- rhombohedral BaZr(BO$_3$)$_2$ (R$\bar{3}$, rhombohedral): DFT (r2SCAN) mass density 4.37 g/cm3, E$_{hull}$ (compound itself excluded from the hull) -23 meV per atom, E$_{coh}$ per atom 6.89 eV per atom
- triclinic Sr$_2$ZnI$_6$ (P$\bar{1}$, triclinic): DFT (r2SCAN) mass density 4.08 g/cm3, E$_{hull}$ (compound itself excluded from the hull) 10 meV per atom, E$_{coh}$ per atom 2.93 eV per atom
- tetragonal Al$_5$As$_4$P (I$\bar{4}$, tetragonal): r2SCAN+rVV10 mass density 3.48 g/cm3, E$_{hull}$ (compound itself excluded from the hull) 2 meV per atom, E$_{coh}$ per atom 4.08 eV per atom
- Mo3MnC2 (Pc, no. 7): DFT (r2SCAN) mass density 8.41 g/cm3, E$_{hull}$ (compound itself excluded from the hull) 25 meV per atom, E$_{coh}$ per atom 5.99 eV per atom, density of states at the Fermi energy 0.44 per eV per atom
- monoclinic Cu$_2$Mo$_2$O$_5$ (C2/m, monoclinic): DFT (r2SCAN) mass density 6.46 g/cm3, E$_{hull}$ (compound itself excluded from the hull) 217 meV per atom, E$_{coh}$ per atom 5.12 eV per atom, density of states at the Fermi energy 0.27 per eV per atom
- Pt4Ge5 (Pmn21): DFT (r2SCAN) mass density 12.30 g/cm3, E$_{hull}$ (compound itself excluded from the hull) 4 meV per atom, E$_{coh}$ per atom 5.11 eV per atom, density of states at the Fermi energy 0.22 per eV per atom
- tetragonal Ca$_4$TiO$_5$ (I$\bar{4}$, tetragonal): r2SCAN+U mass density 3.66 g/cm3, E$_{hull}$ (compound itself excluded from the hull) 62 meV per atom
- stannite-type Cu$_2$MgSnS$_4$: r2SCAN+rVV10 mass density 4.06 g/cm3, E$_{hull}$ (compound itself excluded from the hull) 29 meV per atom, E$_{coh}$ per atom 3.96 eV per atom
- CuSc2O4 (I41/amd): DFT (r2SCAN) mass density 4.38 g/cm3, E$_{hull}$ (compound itself excluded from the hull) 175 meV per atom, E$_{coh}$ per atom 6.13 eV per atom
- RhIrS3 (P21/c): r2SCAN+rVV10 mass density 8.30 g/cm3, E$_{coh}$ per atom 5.12 eV per atom
- monoclinic KAl$_2$SbO$_6$ (C2/m, monoclinic): DFT (r2SCAN) mass density 4.20 g/cm3, E$_{hull}$ (compound itself excluded from the hull) 18 meV per atom, E$_{coh}$ per atom 5.29 eV per atom
- cubic CoNi$_6$Pd (Fm$\bar{3}$m, cubic): DFT (r2SCAN) mass density 9.55 g/cm3, E$_{hull}$ (compound itself excluded from the hull) 43 meV per atom, E$_{coh}$ per atom 4.56 eV per atom, density of states at the Fermi energy 0.97 per eV per atom
- Ag4CdFe2SnO8 (C2/m): DFT (r2SCAN) mass density 6.88 g/cm3, E$_{hull}$ (compound itself excluded from the hull) 32 meV per atom, E$_{coh}$ per atom 4.06 eV per atom
- tetragonal GaN (P4$_2$/mnm, tetragonal): DFT (r2SCAN) mass density 5.84 g/cm3, E$_{coh}$ per atom 4.41 eV per atom [measured: GaN (P63mc): cohesive energy = 901 kJ/mol (heats of formation); GaN (hexagonal, P63mc): density = 6.1 g/cm³ (293 K)]
- hexagonal ThC (P6$_3$/mmc, hexagonal): DFT (r2SCAN) mass density 10.59 g/cm3, E$_{hull}$ (compound itself excluded from the hull) 43 meV per atom, E$_{coh}$ per atom 7.14 eV per atom, density of states at the Fermi energy 0.40 per eV per atom [measured: ThC (Fm-3m): cohesive energy = 1435 kJ/mol, or 7.436 eV per atom (heats of formation); ThC (fcc, Fm-3m): density = 10.65 g/cm³]
- tetragonal AuInGa$_2$O$_6$ (I4/mcm, tetragonal): DFT (r2SCAN) mass density 8.29 g/cm3, E$_{hull}$ (compound itself excluded from the hull) 264 meV per atom, E$_{coh}$ per atom 4.14 eV per atom, density of states at the Fermi energy 0.21 per eV per atom
- TiO2(N2O4) (P-1): r2SCAN+U+rVV10 mass density 2.56 g/cm3, E$_{hull}$ (compound itself excluded from the hull) 49 meV per atom
- monoclinic La$_3$Sc$_2$AlO$_9$ (C2/c, monoclinic): SCAN mass density 6.05 g/cm3
- triclinic Ca$_2$Cu$_2$Te$_3$ (P$\bar{1}$, triclinic): DFT (r2SCAN) mass density 5.17 g/cm3, E$_{hull}$ (compound itself excluded from the hull) 29 meV per atom, E$_{coh}$ per atom 3.78 eV per atom
- BaAg2MnO6 (P21): DFT (r2SCAN) mass density 5.58 g/cm3, E$_{hull}$ (compound itself excluded from the hull) 35 meV per atom, E$_{coh}$ per atom 4.16 eV per atom, density of states at the Fermi energy 0.22 per eV per atom
- tetragonal TmFePd$_6$ (P4/mmm, tetragonal): DFT (r2SCAN) mass density 11.54 g/cm3, E$_{hull}$ (compound itself excluded from the hull) 26 meV per atom, density of states at the Fermi energy 0.55 per eV per atom
- trigonal CoCuGa$_3$ (P3m1, trigonal): DFT (r2SCAN) mass density 7.89 g/cm3, E$_{hull}$ (compound itself excluded from the hull) -20 meV per atom, E$_{coh}$ per atom 3.61 eV per atom, density of states at the Fermi energy 0.25 per eV per atom
- rhombohedral NiAl$_2$GeO$_6$ (R3, rhombohedral): DFT (r2SCAN) mass density 5.21 g/cm3, E$_{hull}$ (compound itself excluded from the hull) 52 meV per atom, E$_{coh}$ per atom 5.68 eV per atom
- orthorhombic MoNiSi (Pnma, orthorhombic): DFT (r2SCAN) mass density 8.06 g/cm3, E$_{coh}$ per atom 5.47 eV per atom, density of states at the Fermi energy 0.545 per eV per atom
- monoclinic ScCrO$_2$ (P2/c, monoclinic): DFT (r2SCAN) mass density 4.07 g/cm3, E$_{hull}$ (compound itself excluded from the hull) 189 meV per atom, E$_{coh}$ per atom 6.03 eV per atom
- monoclinic AcSbS$_3$ (C2/c, monoclinic): r2SCAN+rVV10 mass density 5.54 g/cm3, E$_{hull}$ (compound itself excluded from the hull) 3 meV per atom, E$_{coh}$ per atom 4.61 eV per atom
- trigonal In$_5$BiSe (P$\bar{3}$m1, trigonal): r2SCAN+rVV10 mass density 7.01 g/cm3, E$_{hull}$ (compound itself excluded from the hull) 98 meV per atom, E$_{coh}$ per atom 2.74 eV per atom, density of states at the Fermi energy 0.40 per eV per atom
- Na7AgPd4Te8 (Pmn21): DFT (r2SCAN) mass density 5.32 g/cm3, E$_{hull}$ (compound itself excluded from the hull) 33 meV per atom, E$_{coh}$ per atom 2.97 eV per atom
- Mg3Mn2N4 (Cmcm): DFT (r2SCAN) mass density 4.20 g/cm3, E$_{hull}$ (compound itself excluded from the hull) 98 meV per atom, E$_{coh}$ per atom 4.15 eV per atom
- orthorhombic BaCoN (Cmcm, orthorhombic): DFT (r2SCAN) mass density 5.66 g/cm3, E$_{coh}$ per atom 4.38 eV per atom, density of states at the Fermi energy 0.039 per eV per atom
- tetragonal FeSe$_2$ (P$\bar{4}$2$_1$m, tetragonal): DFT (r2SCAN) mass density 4.68 g/cm3, E$_{hull}$ (compound itself excluded from the hull) 169 meV per atom, E$_{coh}$ per atom 3.39 eV per atom [measured: FeSe2 (Pnnm): density = 7.134 g/cm³ (300 K)]
- Fe8O9(OH)6 (C2): r2SCAN+U+rVV10 mass density 4.40 g/cm3, E$_{hull}$ (compound itself excluded from the hull) 54 meV per atom